{"formula": "α-cristobalite SiO2(101) with 4.9 single silanols per nm²", "case": "band of the skeletal bend at CH bonded to two C and Hf (mixed with the bend of CH bonded to two C and Hf; skeletal bend at Hf bonded to five C and three O; the higher in wavenumber of 2 such; 2 modes per cell) at the reacting site after the step O-Hf(C5H5)(NMe2)(OH)* + H2O → O-Hf(C5H5)(OH)2* + HNMe2 (earlier: HfCp(NMe2)3 binds at O-H and loses NMe2 as HNMe2, then H2O replaces the grafted group's NMe2 with OH, releasing HNMe2), 1.6 nm² cell", "xc": "r²SCAN+rVV10", "remark": "such values missed their lab check in r2SCAN+rVV10; the product may have lower forms", "intensity-weighted centroid of the harmonic frequencies [cm-1]": 861}